Relaxed structures from a DFT study of N on O's site next to N on O's site in GeO2 (P42/mnm)

They can include metastable forms and reference structures, such as a clean host or a free molecule. Learned potentials proposed many of the starting structures, and made any amorphous part.

A periodic cell (Ge48N2O94, charge +2), relaxed in HSE06:
144
Lattice="0 8.8155 8.5845 8.8155 0 -8.5845 0 8.8155 -8.5845" pbc="T T T"
O 7.506 7.469 -14.322
Ge 8.799 8.835 -14.273
O 7.958 5.271 -12.871
Ge 6.612 6.618 -12.87
O 7.963 9.666 -12.86
Ge 6.609 10.979 -12.872
O 7.47 11.862 -11.458
Ge 8.793 13.188 -11.465
Ge 8.803 4.41 -11.448
O 7.443 7.481 -11.431
Ge 4.378 8.795 -11.427
O 5.757 10.141 -11.412
O 7.954 5.269 -10.016
Ge 6.609 6.599 -10.007
O 5.178 7.925 -9.954
O 3.52 9.623 -9.963
O 7.969 9.682 -10.009
Ge 6.647 11.051 -10.035
O 5.28 12.37 -10.006
O 7.998 14.091 -10.016
O 7.466 3.051 -8.599
Ge 8.807 4.411 -8.592
O 5.765 5.721 -8.583
O 7.429 7.482 -8.58
Ge 4.56 8.993 -8.579
O 5.82 10.222 -8.579
O 3.085 11.874 -8.588
O 7.482 11.889 -8.58
Ge 4.424 13.235 -8.577
O 5.78 14.577 -8.586
N 2.01 7.721 -7.915
N 0.98 8.151 -7.426
O 5.287 3.515 -7.153
O 7.955 5.255 -7.158
Ge 6.616 6.583 -7.159
O 5.154 7.905 -7.201
O 3.526 9.631 -7.186
O 7.96 9.689 -7.161
Ge 2.184 11.064 -7.177
O 7.994 14.094 -7.157
Ge 6.613 15.437 -7.16
O 7.937 0.863 -7.142
Ge 6.612 2.198 -7.15
O 3.688 5.186 -7.134
Ge 6.642 11.057 -7.132
O 5.279 12.377 -7.15
Ge 2.369 6.248 -6.926
O 1.355 10.137 -5.758
O 5.752 1.336 -5.711
O 7.458 3.045 -5.716
O 3.079 3.052 -5.714
Ge 4.497 4.321 -5.665
Ge 8.804 4.402 -5.725
O 5.758 5.738 -5.717
O 7.43 7.475 -5.745
Ge 4.394 8.793 -5.712
Ge 8.804 8.819 -5.747
O 5.745 10.159 -5.747
O 3.058 11.859 -5.736
O 7.455 11.878 -5.707
Ge 4.413 13.23 -5.728
Ge 8.777 13.192 -5.709
O 5.777 14.586 -5.723
O 1.31 5.741 -5.641
O 3.092 7.383 -5.615
O 3.565 5.221 -4.278
O 7.952 5.25 -4.301
Ge 6.608 6.609 -4.295
O 0.857 7.962 -4.276
O 5.268 7.968 -4.289
O 3.542 9.657 -4.299
O 7.949 9.674 -4.32
Ge 2.207 11.017 -4.299
Ge 6.579 11.014 -4.29
O 0.844 12.344 -4.311
O 5.246 12.382 -4.298
O 3.547 14.096 -4.306
O 5.248 16.765 -4.274
O 5.29 3.517 -4.245
Ge 2.221 6.625 -4.195
O 3.072 3.04 -2.853
O 5.765 5.751 -2.857
O 7.459 7.467 -2.881
Ge 4.414 8.819 -2.853
Ge 8.813 8.811 -2.925
O 1.359 10.161 -2.866
O 5.733 10.18 -2.87
O 3.051 11.895 -2.864
O 7.441 11.888 -2.876
Ge 4.381 13.262 -2.876
O 1.319 14.524 -2.927
O 5.744 14.585 -2.855
Ge 4.41 4.41 -2.836
O 1.353 5.763 -2.831
O 3.071 7.468 -2.81
Ge 0.007 8.812 -2.841
O 3.003 16.262 -2.83
O 7.918 9.705 -1.52
O 5.244 12.378 -1.464
Ge 2.026 15.353 -1.51
O 0.797 16.766 -1.498
Ge 2.19 2.239 -1.442
O 0.852 3.582 -1.446
O 3.56 5.259 -1.414
Ge 2.207 6.609 -1.393
Ge 6.62 6.616 -1.438
O 0.848 7.959 -1.417
O 5.273 7.967 -1.427
O 3.561 9.677 -1.427
Ge 2.209 11.017 -1.435
Ge 6.584 11.051 -1.45
O 0.849 12.355 -1.442
O 3.55 14.15 -1.393
Ge 8.687 8.965 -0.1
O 1.298 1.453 -0.048
O 1.347 5.756 0.012
O 3.06 7.468 0.016
O 7.48 7.485 -0.004
Ge 0.004 8.823 0.001
Ge 4.415 8.816 0.003
O 1.358 10.175 0.002
O 5.768 10.168 -0.013
O 3.066 11.884 0
Ge 0.001 13.197 -0.003
Ge 4.449 13.166 -0.031
O 1.453 14.479 0.006
O 0.844 3.564 1.428
O 3.564 5.264 1.435
Ge 2.201 6.61 1.432
O 0.841 7.963 1.423
O 5.272 7.967 1.436
O 3.566 9.672 1.434
Ge 2.218 11.004 1.434
O 0.875 12.385 1.448
O 1.347 5.754 2.851
O 3.056 7.471 2.855
Ge 4.408 8.812 2.87
O 1.353 10.169 2.858
Ge 2.198 6.617 4.258
O 0.843 7.954 4.254
O 3.546 9.652 4.311
Ge 2.2 11.014 4.294
O 0.847 12.367 4.298
O 1.349 10.163 5.717

A periodic cell (Ge48N2O94, net moment 2 μB), relaxed in HSE06:
144
Lattice="0 8.8155 8.5845 8.8155 0 -8.5845 0 8.8155 -8.5845" pbc="T T T"
O 7.465 7.463 -14.306
Ge 6.613 6.614 -12.875
O 5.263 7.964 -12.88
O 7.958 9.668 -12.873
Ge 4.403 8.81 -11.452
O 7.466 11.872 -11.45
Ge 8.812 4.408 -11.447
O 7.469 7.462 -11.446
Ge 8.814 8.814 -11.444
O 5.756 10.169 -11.447
Ge 8.811 13.219 -11.447
O 7.957 5.262 -10.015
Ge 6.612 6.614 -10.016
O 5.278 7.97 -10.026
O 3.563 9.681 -10.021
O 7.959 9.67 -10.015
Ge 6.614 11.025 -10.021
O 5.268 12.375 -10.02
O 7.953 14.072 -10.02
O 7.472 3.051 -8.584
Ge 8.812 4.419 -8.584
O 5.75 5.765 -8.584
N 3.07 7.477 -8.584
O 7.465 7.465 -8.584
Ge 4.444 8.837 -8.584
O 5.764 10.175 -8.584
O 7.464 11.873 -8.584
Ge 8.812 13.221 -8.584
Ge 6.61 2.203 -7.152
O 5.265 3.554 -7.154
O 3.556 5.257 -7.156
O 7.957 5.262 -7.154
Ge 6.612 6.614 -7.152
O 7.959 9.67 -7.154
O 7.944 0.847 -7.143
Ge 2.187 6.596 -7.137
O 0.843 7.951 -7.147
O 5.278 7.97 -7.142
O 3.563 9.681 -7.147
Ge 2.219 11.036 -7.137
Ge 6.614 11.025 -7.148
O 5.268 12.375 -7.149
O 7.953 14.072 -7.149
Ge 6.607 15.422 -7.148
O 5.753 1.354 -5.722
O 3.056 3.059 -5.726
O 7.465 3.057 -5.723
Ge 4.41 4.408 -5.721
Ge 8.812 4.408 -5.721
O 1.348 5.751 -5.713
O 5.757 5.76 -5.723
O 3.054 7.463 -5.704
O 7.469 7.462 -5.722
Ge 0.003 8.821 -5.717
Ge 4.403 8.81 -5.717
Ge 8.814 8.814 -5.725
O 1.352 10.169 -5.704
O 5.756 10.169 -5.721
O 3.058 11.881 -5.713
O 7.466 11.872 -5.718
Ge 4.41 13.228 -5.721
Ge 8.811 13.219 -5.721
O 5.756 14.576 -5.718
O 3.555 0.856 -4.296
Ge 6.608 2.202 -4.293
O 0.852 3.555 -4.292
O 5.262 3.556 -4.293
O 3.554 5.262 -4.292
O 7.959 5.26 -4.293
Ge 2.205 6.614 -4.284
Ge 6.613 6.614 -4.293
O 0.851 7.96 -4.288
O 5.264 7.964 -4.289
O 3.556 9.672 -4.288
O 7.958 9.668 -4.295
Ge 2.201 11.018 -4.284
Ge 6.608 11.017 -4.291
O 0.852 12.37 -4.292
O 5.262 12.371 -4.29
O 3.554 14.077 -4.292
O 7.959 14.076 -4.291
O 3.058 3.065 -2.871
Ge 4.41 4.412 -2.863
O 1.35 5.758 -2.858
O 5.756 5.76 -2.866
O 3.057 7.468 -2.856
O 7.465 7.463 -2.863
Ge 4.408 8.817 -2.859
O 1.349 10.164 -2.856
O 5.752 10.17 -2.862
O 3.056 11.874 -2.858
O 7.465 11.872 -2.861
Ge 4.41 13.224 -2.863
O 1.348 14.566 -2.871
O 5.757 14.575 -2.861
O 3.054 16.278 -2.88
Ge 2.219 2.221 -1.447
O 0.85 3.559 -1.428
O 3.558 5.268 -1.434
Ge 2.205 6.613 -1.429
Ge 6.607 6.606 -1.436
O 0.852 7.962 -1.429
O 5.262 7.962 -1.43
O 3.554 9.67 -1.429
O 7.944 9.662 -1.441
Ge 2.201 11.019 -1.429
Ge 6.61 11.018 -1.432
O 0.848 12.363 -1.434
O 5.265 12.369 -1.43
O 3.556 14.072 -1.428
Ge 2.187 15.411 -1.447
O 0.843 16.767 -1.437
N 1.336 1.339 0
O 3.079 3.081 0
Ge 4.41 4.411 0
O 1.35 5.76 0
O 5.757 5.759 0
O 3.057 7.466 0
O 7.457 7.457 0
Ge -0.001 8.816 0
Ge 4.407 8.816 0
Ge 8.778 8.795 0
O 1.349 10.165 0
O 5.757 10.167 0
O 3.056 11.872 0
Ge 4.41 13.213 0
O 1.327 14.551 0
O 0.85 3.559 1.428
O 3.558 5.268 1.434
Ge 2.205 6.613 1.43
O 0.852 7.962 1.429
O 5.262 7.962 1.431
O 3.554 9.67 1.429
Ge 2.201 11.019 1.43
O 0.848 12.363 1.434
O 1.35 5.758 2.858
O 3.057 7.468 2.857
Ge 4.408 8.817 2.86
O 1.349 10.164 2.856
Ge 2.205 6.614 4.284
O 0.851 7.96 4.288
Ge 2.201 11.018 4.284
Ge 0.003 8.821 5.717
O 1.352 10.169 5.704

A periodic cell (Ge48N2O94, charge -1, net moment 1 μB), relaxed in HSE06:
144
Lattice="0 8.8155 8.5845 8.8155 0 -8.5845 0 8.8155 -8.5845" pbc="T T T"
O 7.46 7.456 -14.305
Ge 8.805 8.832 -14.297
O 7.962 5.26 -12.875
O 5.264 7.961 -12.878
O 7.953 9.669 -12.867
O 7.464 7.463 -11.448
Ge 4.419 8.811 -11.445
O 5.769 10.165 -11.447
O 7.468 11.875 -11.445
O 7.952 5.27 -10.013
Ge 6.612 6.611 -10.016
O 5.278 7.953 -10.016
O 3.596 9.663 -10.029
O 7.964 9.67 -10.013
Ge 6.611 11.023 -10.015
O 5.272 12.374 -10.019
O 7.965 14.075 -10.017
O 7.457 3.059 -8.587
Ge 8.814 4.402 -8.584
O 5.755 5.755 -8.585
O 3.076 7.45 -8.598
O 7.468 7.466 -8.584
Ge 4.407 8.814 -8.584
Ge 8.814 8.814 -8.583
N 1.349 10.165 -8.572
O 5.769 10.165 -8.583
O 3.089 11.903 -8.582
O 7.47 11.875 -8.583
O 5.258 3.554 -7.152
O 3.556 5.255 -7.152
O 7.949 5.271 -7.156
Ge 2.22 6.599 -7.154
Ge 6.611 6.61 -7.154
O 5.274 7.95 -7.155
O 7.964 9.671 -7.153
Ge 2.173 10.998 -7.182
Ge 6.612 11.023 -7.153
O 7.972 14.082 -7.153
Ge 6.608 15.433 -7.162
O 7.901 0.858 -7.128
Ge 6.611 2.199 -7.15
N 0.851 7.935 -7.15
O 3.593 9.661 -7.137
O 5.274 12.375 -7.148
O 5.737 1.363 -5.712
O 3.056 3.055 -5.717
O 7.453 3.07 -5.715
Ge 4.407 4.404 -5.716
Ge 8.81 4.417 -5.723
O 1.361 5.74 -5.711
O 5.753 5.755 -5.718
O 3.079 7.451 -5.71
O 7.463 7.462 -5.721
Ge 4.418 8.812 -5.723
Ge 8.814 8.814 -5.724
O 1.344 10.171 -5.698
O 5.77 10.165 -5.72
O 3.051 11.866 -5.736
O 7.471 11.875 -5.723
Ge 4.4 13.215 -5.728
O 5.756 14.571 -5.727
O 3.554 0.85 -4.289
Ge 2.201 2.201 -4.278
Ge 6.609 2.208 -4.29
O 0.851 3.553 -4.288
O 5.256 3.552 -4.284
O 3.55 5.255 -4.285
O 7.96 5.264 -4.291
Ge 2.2 6.618 -4.289
Ge 6.605 6.607 -4.288
O 0.85 7.962 -4.271
O 5.266 7.964 -4.289
O 3.557 9.668 -4.292
O 7.957 9.665 -4.298
Ge 2.205 11.022 -4.3
Ge 6.614 11.02 -4.292
O 0.852 12.375 -4.292
O 5.259 12.368 -4.295
O 3.553 14.074 -4.297
Ge 6.61 15.421 -4.296
Ge 0 4.414 -2.857
Ge 4.395 4.399 -2.854
O 1.349 5.767 -2.86
O 5.754 5.756 -2.857
O 3.059 7.468 -2.859
O 7.457 7.458 -2.87
Ge 0.002 8.813 -2.856
Ge 4.405 8.819 -2.862
Ge 8.813 8.809 -2.868
O 1.35 10.169 -2.86
O 5.746 10.174 -2.868
O 3.057 11.873 -2.864
O 7.46 11.876 -2.864
Ge 0.003 13.223 -2.863
Ge 4.406 13.224 -2.864
O 1.357 14.562 -2.87
O 5.757 14.571 -2.866
O 3.064 16.274 -2.868
O 3.047 3.045 -2.843
O 7.92 9.648 -1.46
O 0.832 16.746 -1.47
Ge 2.177 2.164 -1.394
O 0.849 3.588 -1.441
O 3.558 5.272 -1.433
Ge 2.207 6.611 -1.429
Ge 6.615 6.616 -1.426
O 0.856 7.964 -1.425
O 5.257 7.966 -1.432
O 3.549 9.671 -1.431
Ge 2.202 11.019 -1.432
Ge 6.613 11.012 -1.434
O 0.852 12.363 -1.433
O 5.261 12.368 -1.435
O 3.554 14.074 -1.436
Ge 2.192 15.436 -1.438
Ge 0.044 0.07 -0.011
Ge 4.4 4.4 0.001
O 1.349 5.768 0.001
O 5.753 5.753 0
O 3.058 7.47 0.001
O 7.456 7.468 -0.001
Ge 4.409 8.82 0
O 1.349 10.167 0.002
O 5.741 10.176 -0.003
O 3.056 11.873 0
Ge 0.005 13.226 -0.002
Ge 4.41 13.222 -0.005
O 1.366 14.549 -0.012
O 0.848 3.597 1.448
O 3.559 5.273 1.436
Ge 2.207 6.611 1.431
O 0.855 7.964 1.431
O 5.256 7.968 1.433
O 3.55 9.671 1.431
Ge 2.203 11.019 1.435
O 0.856 12.367 1.432
O 1.348 5.77 2.864
O 3.058 7.47 2.861
Ge 4.405 8.821 2.865
O 1.35 10.166 2.863
Ge 0.005 13.222 2.865
Ge 2.205 6.613 4.29
O 0.85 7.956 4.283
O 1.341 10.156 5.706

A periodic cell (Ge48N2O94, charge +2), relaxed in DD-r2SCAN (24.9% exact exchange):
144
Lattice="0 8.7384 8.5328 8.7384 0 -8.5328 0 8.7384 -8.5328" pbc="T T T"
O 7.444 7.405 -14.237
Ge 8.723 8.757 -14.187
O 7.885 5.227 -12.794
Ge 6.554 6.559 -12.794
O 7.89 9.583 -12.783
Ge 6.55 10.883 -12.795
Ge 8.725 4.371 -11.379
O 7.378 7.418 -11.363
Ge 4.339 8.717 -11.361
O 7.406 11.76 -11.389
Ge 8.716 13.073 -11.397
O 5.703 10.047 -11.345
O 7.881 5.225 -9.957
Ge 6.588 10.954 -9.974
O 7.924 13.97 -9.956
Ge 6.549 6.541 -9.948
O 5.133 7.851 -9.895
O 3.485 9.541 -9.904
O 7.896 9.599 -9.95
O 5.235 12.259 -9.947
O 7.403 3.026 -8.548
Ge 8.729 4.372 -8.541
O 5.713 5.667 -8.532
O 7.365 7.42 -8.53
Ge 4.515 8.91 -8.529
O 5.766 10.128 -8.529
O 3.058 11.773 -8.537
O 7.418 11.787 -8.53
Ge 4.384 13.119 -8.527
O 5.726 14.446 -8.535
N 2.022 7.663 -7.878
N 0.986 8.073 -7.386
O 5.107 7.832 -7.159
O 7.87 0.853 -7.1
Ge 6.556 2.176 -7.108
O 5.244 3.48 -7.111
O 3.652 5.139 -7.093
O 7.882 5.211 -7.115
Ge 6.555 6.526 -7.116
O 3.495 9.554 -7.143
O 7.888 9.605 -7.119
Ge 2.166 10.966 -7.134
Ge 6.582 10.958 -7.091
O 5.234 12.266 -7.108
O 7.92 13.971 -7.114
Ge 6.556 15.3 -7.118
Ge 2.343 6.195 -6.891
O 5.701 1.32 -5.678
O 3.053 3.026 -5.682
O 7.396 3.019 -5.682
Ge 8.727 4.363 -5.692
O 5.705 5.685 -5.683
O 7.365 7.413 -5.711
Ge 4.353 8.716 -5.678
Ge 8.726 8.741 -5.713
O 1.341 10.045 -5.724
O 5.69 10.065 -5.714
O 3.033 11.758 -5.702
O 7.39 11.775 -5.674
Ge 4.373 13.113 -5.694
Ge 8.699 13.076 -5.675
O 5.723 14.454 -5.69
Ge 4.456 4.282 -5.633
O 1.295 5.687 -5.611
O 3.062 7.323 -5.584
O 3.528 5.178 -4.254
O 7.879 5.207 -4.276
Ge 6.549 6.55 -4.27
O 0.85 7.888 -4.252
O 5.221 7.894 -4.264
O 3.507 9.575 -4.273
O 7.876 9.592 -4.295
Ge 2.187 10.921 -4.273
Ge 6.521 10.916 -4.266
O 0.838 12.233 -4.285
O 5.202 12.269 -4.273
O 3.513 13.974 -4.28
O 5.205 16.615 -4.251
O 5.244 3.483 -4.222
Ge 2.201 6.564 -4.172
O 7.395 7.403 -2.865
Ge 8.734 8.735 -2.907
O 5.68 10.087 -2.854
O 7.378 11.786 -2.859
Ge 4.343 13.144 -2.859
O 1.306 14.395 -2.908
O 3.047 3.015 -2.837
Ge 4.37 4.371 -2.82
O 1.336 5.709 -2.816
O 5.711 5.697 -2.841
O 3.044 7.405 -2.795
Ge 0.006 8.734 -2.825
Ge 4.374 8.74 -2.836
O 1.344 10.069 -2.85
O 3.026 11.794 -2.846
O 5.69 14.454 -2.839
O 2.98 16.124 -2.817
O 7.846 9.62 -1.509
O 5.199 12.267 -1.455
Ge 2.014 15.219 -1.501
O 0.793 16.616 -1.49
Ge 2.171 2.218 -1.435
O 0.846 3.547 -1.438
O 3.525 5.216 -1.407
Ge 2.186 6.551 -1.387
Ge 6.562 6.557 -1.43
O 0.842 7.886 -1.409
O 5.229 7.894 -1.419
O 3.526 9.594 -1.419
Ge 2.188 10.919 -1.427
Ge 6.526 10.952 -1.442
O 0.844 12.245 -1.434
O 3.515 14.032 -1.382
Ge 8.616 8.881 -0.101
O 1.284 1.437 -0.049
O 1.332 5.702 0.01
O 3.036 7.404 0.014
O 7.418 7.42 -0.005
Ge 0.002 8.745 0
Ge 4.376 8.738 0.001
O 1.342 10.081 0.001
O 5.716 10.074 -0.013
O 3.04 11.781 -0.001
Ge 0.001 13.082 -0.003
Ge 4.411 13.05 -0.029
O 1.433 14.353 0.009
O 0.838 3.529 1.419
O 3.529 5.22 1.425
Ge 2.181 6.552 1.422
O 0.836 7.889 1.414
O 5.229 7.893 1.426
O 3.532 9.589 1.424
Ge 2.197 10.907 1.425
O 0.868 12.272 1.439
O 1.332 5.7 2.833
O 3.031 7.408 2.837
O 1.337 10.075 2.84
Ge 4.368 8.734 2.85
Ge 2.178 6.559 4.231
O 0.836 7.881 4.228
O 3.512 9.57 4.282
Ge 2.18 10.917 4.267
O 0.841 12.255 4.271
O 1.333 10.071 5.681

A periodic cell (Ge48N2O94, net moment 2 μB), relaxed in DD-r2SCAN (24.9% exact exchange):
144
Lattice="0 8.7384 8.5328 8.7384 0 -8.5328 0 8.7384 -8.5328" pbc="T T T"
O 7.403 7.4 -14.219
O 7.887 5.217 -12.797
Ge 6.556 6.557 -12.797
O 5.221 7.892 -12.801
O 7.887 9.586 -12.796
Ge 8.736 4.37 -11.378
O 7.408 7.399 -11.377
Ge 4.366 8.734 -11.382
O 5.704 10.077 -11.378
O 7.404 11.771 -11.381
Ge 8.735 13.104 -11.378
O 7.885 5.219 -9.954
Ge 6.555 6.556 -9.956
O 5.237 7.899 -9.965
O 3.532 9.6 -9.96
O 7.888 9.588 -9.954
Ge 6.558 10.929 -9.961
O 5.225 12.265 -9.959
O 7.882 13.951 -9.959
O 7.411 3.026 -8.532
Ge 8.736 4.38 -8.532
O 5.696 5.713 -8.532
N 3.046 7.414 -8.532
O 7.404 7.402 -8.532
Ge 4.408 8.762 -8.532
O 5.714 10.085 -8.532
O 7.403 11.772 -8.532
Ge 8.734 13.104 -8.532
O 7.871 0.84 -7.099
Ge 6.552 2.183 -7.109
O 5.222 3.521 -7.111
O 3.522 5.213 -7.113
O 7.885 5.219 -7.111
Ge 2.168 6.537 -7.093
Ge 6.555 6.556 -7.109
O 0.837 7.877 -7.104
O 5.237 7.899 -7.099
O 3.532 9.6 -7.104
O 7.888 9.588 -7.11
Ge 2.201 10.941 -7.093
Ge 6.558 10.929 -7.104
O 5.225 12.265 -7.105
O 7.882 13.951 -7.105
Ge 6.55 15.287 -7.104
O 5.7 1.34 -5.688
O 3.033 3.034 -5.691
O 7.403 3.032 -5.688
Ge 4.372 4.37 -5.687
Ge 8.736 4.37 -5.687
O 1.334 5.697 -5.678
O 5.704 5.707 -5.688
O 3.031 7.4 -5.67
O 7.408 7.399 -5.687
Ge 0.003 8.743 -5.683
Ge 4.366 8.734 -5.683
O 1.338 10.077 -5.67
O 5.704 10.077 -5.686
O 3.035 11.78 -5.678
O 7.404 11.771 -5.683
Ge 4.372 13.112 -5.686
Ge 8.735 13.104 -5.686
O 5.703 14.446 -5.683
O 3.522 0.851 -4.27
Ge 6.551 2.183 -4.267
O 0.848 3.521 -4.266
O 5.22 3.523 -4.268
O 3.521 5.218 -4.266
O 7.887 5.217 -4.268
Ge 2.187 6.556 -4.258
Ge 6.556 6.557 -4.267
O 0.847 7.888 -4.262
O 5.221 7.892 -4.263
O 3.522 9.59 -4.262
O 7.887 9.586 -4.269
Ge 2.182 10.921 -4.258
Ge 6.551 10.921 -4.264
O 0.848 12.259 -4.266
O 5.22 12.261 -4.264
O 3.521 13.957 -4.266
O 3.035 3.042 -2.854
O 1.334 14.436 -2.854
O 3.031 16.139 -2.862
Ge 4.372 4.374 -2.846
O 1.336 5.705 -2.84
O 5.703 5.707 -2.849
O 3.033 7.405 -2.839
O 7.403 7.4 -2.845
Ge -0.001 8.738 -2.842
Ge 4.37 8.74 -2.842
O 1.336 10.072 -2.839
O 5.7 10.078 -2.844
O 3.033 11.773 -2.84
O 7.403 11.771 -2.843
Ge 4.372 13.108 -2.845
O 5.704 14.446 -2.843
Ge 2.201 2.202 -1.439
O 0.847 3.526 -1.419
O 3.525 5.225 -1.425
Ge 6.55 6.548 -1.428
Ge 2.187 6.555 -1.42
O 0.848 7.89 -1.42
O 5.219 7.89 -1.421
O 3.521 9.588 -1.42
O 7.871 9.579 -1.433
Ge 2.182 10.923 -1.42
Ge 6.552 10.922 -1.423
O 0.844 12.253 -1.425
O 5.222 12.259 -1.421
O 3.522 13.951 -1.419
Ge 2.168 15.275 -1.439
O 0.837 16.616 -1.428
N 1.323 1.325 0.001
O 3.056 3.058 0.001
Ge 4.373 4.374 0.001
O 1.336 5.707 0.001
O 5.704 5.706 0.001
O 3.034 7.404 0.001
O 7.394 7.393 0.001
Ge 0 8.739 0.001
Ge 4.369 8.739 0.001
Ge 8.7 8.716 0.001
O 1.335 10.074 0.001
O 5.704 10.076 0.001
O 3.033 11.77 0.001
Ge 4.372 13.097 0.001
O 1.313 14.42 0.001
O 0.847 3.526 1.42
O 3.525 5.225 1.426
Ge 2.187 6.555 1.421
O 0.848 7.89 1.421
O 5.219 7.89 1.422
O 3.521 9.588 1.421
Ge 2.182 10.923 1.421
O 0.844 12.253 1.426
O 1.336 5.705 2.842
O 3.033 7.405 2.84
Ge -0.001 8.738 2.843
Ge 4.37 8.74 2.843
O 1.336 10.072 2.84
Ge 2.187 6.556 4.259
O 0.847 7.888 4.263
Ge 2.182 10.921 4.259
Ge 0.003 8.744 5.684
O 1.338 10.077 5.671

A periodic cell (Ge48N2O94, charge -1, net moment 1 μB), relaxed in DD-r2SCAN (24.9% exact exchange):
144
Lattice="0 8.7384 8.5328 8.7384 0 -8.5328 0 8.7384 -8.5328" pbc="T T T"
O 7.397 7.395 -14.217
Ge 8.725 8.756 -14.209
O 7.89 5.218 -12.798
O 5.221 7.889 -12.8
O 7.881 9.588 -12.787
O 7.402 7.401 -11.378
Ge 4.38 8.735 -11.375
O 5.716 10.074 -11.378
O 7.406 11.774 -11.376
O 7.88 5.227 -9.952
Ge 6.555 6.554 -9.955
O 5.234 7.882 -9.954
O 3.563 9.583 -9.969
O 7.893 9.589 -9.952
Ge 6.554 10.927 -9.954
O 5.23 12.264 -9.957
O 7.894 13.955 -9.956
O 7.396 3.035 -8.535
O 5.703 5.702 -8.533
O 3.052 7.388 -8.544
O 7.406 7.404 -8.532
Ge 4.367 8.739 -8.533
N 1.335 10.072 -8.522
O 5.717 10.074 -8.531
O 3.065 11.802 -8.53
O 7.408 11.774 -8.531
Ge 4.363 13.101 -8.531
O 7.828 0.851 -7.083
Ge 6.553 2.181 -7.106
O 5.216 3.52 -7.109
O 3.525 5.21 -7.109
O 7.878 5.227 -7.112
Ge 2.206 6.536 -7.11
Ge 6.554 6.553 -7.111
N 0.843 7.857 -7.102
O 5.23 7.879 -7.112
O 3.559 9.58 -7.093
O 7.892 9.589 -7.11
Ge 2.154 10.901 -7.141
Ge 6.554 10.927 -7.109
O 5.231 12.265 -7.105
O 7.901 13.963 -7.11
Ge 6.55 15.299 -7.117
O 5.685 1.35 -5.677
O 3.032 3.032 -5.682
O 7.392 3.045 -5.68
Ge 4.37 4.364 -5.681
Ge 8.734 4.379 -5.688
O 1.349 5.684 -5.675
O 5.701 5.702 -5.684
O 3.056 7.388 -5.675
O 7.401 7.4 -5.687
Ge 4.38 8.736 -5.688
Ge 8.738 8.738 -5.689
O 1.329 10.078 -5.665
O 5.718 10.074 -5.685
O 3.027 11.765 -5.702
O 7.408 11.774 -5.688
Ge 4.361 13.099 -5.693
O 5.704 14.441 -5.691
O 3.521 0.846 -4.262
Ge 2.182 2.183 -4.251
Ge 6.552 2.189 -4.263
O 0.846 3.519 -4.262
O 5.214 3.519 -4.258
O 3.518 5.213 -4.259
O 7.888 5.22 -4.265
Ge 6.548 6.549 -4.262
Ge 2.182 6.56 -4.263
O 5.223 7.892 -4.263
O 3.523 9.586 -4.266
O 7.885 9.584 -4.272
Ge 2.186 10.925 -4.275
Ge 6.556 10.925 -4.266
O 0.848 12.263 -4.266
O 5.216 12.258 -4.269
O 3.519 13.954 -4.271
Ge 6.552 15.287 -4.269
O 0.845 7.89 -4.245
O 7.395 7.396 -2.853
Ge 8.736 8.732 -2.85
O 5.692 10.083 -2.85
O 1.344 14.431 -2.852
O 3.024 3.022 -2.825
Ge 0 4.376 -2.84
Ge 4.356 4.36 -2.836
O 1.335 5.715 -2.843
O 5.702 5.703 -2.84
O 3.036 7.406 -2.841
Ge 0.002 8.736 -2.838
Ge 4.368 8.742 -2.845
O 1.336 10.077 -2.843
O 3.033 11.771 -2.847
O 7.398 11.776 -2.847
Ge 0.003 13.107 -2.846
Ge 4.368 13.108 -2.847
O 5.704 14.441 -2.848
O 3.04 16.135 -2.85
O 7.846 9.565 -1.452
O 0.826 16.594 -1.461
Ge 2.156 2.146 -1.384
O 0.846 3.557 -1.434
O 3.525 5.23 -1.423
Ge 2.187 6.554 -1.42
Ge 6.558 6.559 -1.418
O 0.851 7.893 -1.416
O 5.215 7.894 -1.423
O 3.515 9.589 -1.422
Ge 2.183 10.923 -1.424
Ge 6.555 10.917 -1.425
O 0.847 12.252 -1.424
O 5.218 12.257 -1.426
O 3.522 13.954 -1.427
Ge 2.174 15.3 -1.428
Ge 0.04 0.067 -0.012
Ge 0.001 4.363 0.001
O 1.334 5.716 0.002
O 5.702 5.702 0
O 3.035 7.408 0.002
O 7.395 7.407 -0.001
Ge -0.001 8.738 0.002
Ge 4.37 8.743 0
O 1.336 10.076 0.002
O 5.688 10.085 -0.003
O 3.033 11.772 0.001
Ge 0.005 13.11 -0.001
Ge 4.373 13.105 -0.005
O 1.354 14.417 -0.011
O 0.845 3.564 1.44
O 3.526 5.231 1.427
Ge 2.187 6.554 1.423
O 0.85 7.893 1.423
O 5.213 7.896 1.425
O 3.516 9.59 1.423
Ge 2.184 10.922 1.427
O 0.851 12.256 1.423
O 1.334 5.717 2.847
O 3.035 7.408 2.845
Ge 4.367 8.744 2.848
O 1.336 10.075 2.846
Ge 0.006 13.106 2.848
Ge 2.186 6.556 4.265
O 0.846 7.884 4.258
O 1.327 10.065 5.671
